DFT results

PBEsol gives Mg4ZnS5 (space group I-4m2) a θ_D from elastic constants of 345.4 K.
PBEsol predicts that LiAgIn2Te4 (space group I-4) has a θ_D from elastic constants of 156.4 K.
PBEsol predicts that Sr2Au (space group Pnnm) has a θ_D from elastic constants of 135.2 K.
PET-OMAD-S (machine-learned potential) gives Zr2Hf4Mg3N3 (space group #2) a θ_D from elastic constants of 348.6 K.
PBEsol predicts that GaZnZr2 (space group #123) has a θ_D from elastic constants of 311.2 K.
HSE06 predicts that Ga2ZnLa (space group #166) has a θ_D from elastic constants of 309.4 K.
PBEsol predicts that IrCsSe2 (space group #194) has a θ_D from elastic constants of 235.8 K.
PBEsol gives SnAu2BaTe2Se2 (space group #5) (remark: doubtful: it relaxed to a cell whose proportions differ from the given one's by over 8%) a θ_D from elastic constants of 127.7 K.
PBEsol gives Cr2NbC2N (space group #38) a θ_D from elastic constants of 887.4 K.
HSE06 gives WRu2Zn (space group P4/mmm) a θ_D from elastic constants of 397.3 K.
PBEsol predicts that InRb2SbTe4 (space group #10) has a θ_D from elastic constants of 163.6 K.
PBEsol predicts that Zn2CdMgS4 (space group #111) has a θ_D from elastic constants of 302.2 K.
PBEsol predicts that MgY2Au (space group P4/mmm) has a θ_D from elastic constants of 233.9 K.
PBEsol gives PbGe7 (space group Pmm2) a θ_D from elastic constants of 279.7 K.
PBEsol predicts that Mg2HgZnS4 (space group R3m) has a θ_D from elastic constants of 258.5 K.
PBEsol gives AlIn2ScN4 (space group #166) a θ_D from elastic constants of 620.8 K.